DFT results

2H-SiC (P63mc) / r2SCAN / calculated minimum vertical band gap: 4.476 eV; vs experiment: SiC (3C, F-43m): smallest direct gap = 5.8 eV (X5v-X1c critical point transition, assigned with band calculation, reflectivity)
β-BaZn2As2 (I4/mmm), (101) surface, 7.8 Å film / PBEsol / calculated minimum vertical band gap: 0.672 eV